cadmium sulfide (No. 186), wurtzite, (101̄0)[1̄21̄0] shear, all other stress components relaxed by r²SCAN (remark: not checked against measurements) → engineering shear strain γ_m corresponding to the stress maximum 26.3 %